Q: What does r2SCAN+rVV10 give for Cs₃Nb₂Cl₁₅ [P1̄, No. 2]?
A: The density is 3.05 g/cm³, the energy above competing phases is 19 meV/atom and the cohesive energy is 3.51 eV/atom.

Q: What does GGA-PBEsol give for BaMg₇Hg₂ [P4/mmm, No. 123]?
A: The density is 4.91 g/cm³ and the states at Fermi level is 0.38 per eV per atom.

Q: What does r2SCAN+rVV10 give for RaCdBiP [P4/nmm, No. 129]?
A: The density is 7.82 g/cm³, the energy above competing phases is 28 meV/atom, the cohesive energy is 2.94 eV/atom and the states at Fermi level is 0.10 per eV per atom.

Q: What does r²SCAN give for Na₂GeS₃ [Pnma, No. 62]?
A: The density is 2.50 g/cm³, the energy above competing phases is 62 meV/atom and the cohesive energy is 3.42 eV/atom.
As measured, Na2GeS3 (monoclinic, P21/c) has a density of 2.6 g/cm³ (calculated from lattice parameters, X-ray).

Task: estimate the r²SCAN result for Th(SO₄)₂ [P4/nnc, No. 126].
Answer: computed least direct gap 5.52 eV

Task: estimate the r²SCAN result for FeZrS [F4̄3m, No. 216] (remark: without LO-TO splitting).
Answer: top optical phonon 278 cm-1

Task: estimate the r2SCAN+rVV10 result for NaAuTe [Cmme] (remark: without LO-TO splitting).
Answer: top optical phonon 198 cm-1

Q: What does Boltzmann equation in PET-MAD, on a structure that the potential relaxed and DFT didn't give for MgCdC2O6 [P-1] (temperature: 300)?
A: The mean lattice thermal conductivity at 300 K by the Boltzmann equation in a learned potential is 2.89 W/(m K), the lattice thermal conductivity in its best direction at 300 K by the Boltzmann equation in a learned potential is 3.46 W/(m K), the lattice thermal conductivity in its worst direction at 300 K by the Boltzmann equation in a learned potential is 2.28 W/(m K), the ratio of the best direction's lattice thermal conductivity to the worst's at 300 K by the Boltzmann equation in a learned potential is 1.52, the mean lattice thermal conductivity with one isotope of each element at 300 K by the Boltzmann equation in a learned potential is 2.92 W/(m K) and the mean width of the phonons, as a share of their frequency, at 300 K by the Boltzmann equation in a learned potential is 2.0 %.

Task: estimate the r²SCAN result for Ba₂Au₃Ge₅ [Ibam, No. 72].
Answer: density 8.97 g/cm³, cohesive energy 3.87 eV/atom and states at Fermi level 0.308 per eV per atom

Task: estimate the r²SCAN result for ThCr2Si2-type ScCo₂Si₂.
Answer: energy of formation -0.72 eV/atom

Q: What does r2SCAN+rVV10 give for Zn₂SbBF₄ [Pna2₁, No. 33]?
A: The density is 4.01 g/cm³ and the cohesive energy is 4.02 eV/atom.

Q: What does GGA-PBEsol give for TiNiP [Pnma, No. 62]?
A: The energy of formation is -1.18 eV/atom.